{"formula": "α-cristobalite SiO2(101) with 4.9 single silanols per nm²", "case": "band of the bend of OH bonded to Hf and Zr (mixed with the Hf-O stretch of OH bonded to Hf and Zr; the lower in wavenumber of 2 such; one mode per cell) at the reacting site after the step Hf-O-H* + ZrCl4 → Hf-O-ZrCl3* + HCl (earlier: HfCl4 binds at O-H and loses Cl as HCl, then H2O replaces the grafted group's Cl with OH, releasing HCl (three times)), 1.6 nm² cell", "xc": "PBEsol", "remark": "not checked against measurements; the product may have lower forms", "integrated IR absorption intensity per cell, polarised along the surface normal [km/mol]": 86}
{"formula": "bare Si(100), with buckled dimers (p(2×2))", "case": "band of the antisymmetric C-H stretch of CH3 bonded to Si (6 modes per cell) at the reacting site after the step SiMe3(NMe2) → SiMe3* + NMe2*, 1.2 nm² cell", "xc": "PBEsol", "remark": "not checked against measurements; the product may have lower forms", "integrated IR absorption intensity per cell, polarised along the surface normal [km/mol]": 7.8}
{"formula": "(0001) face of beta-Si₃N₄ carrying 6.0 NH₂ sites and 6.0 NH sites per nm²", "case": "band of the bend of NH bonded to two Si (the lower in wavenumber of 2 such; one mode per cell) at the reacting site after the step N-H* + SiH2I2 → N-SiH2I* + HI, 1.5 nm² cell", "xc": "rev-vdW-DF2", "remark": "not checked against measurements; the product may have lower forms", "integrated IR absorption intensity per cell, polarised along the surface normal [km/mol]": 2.8}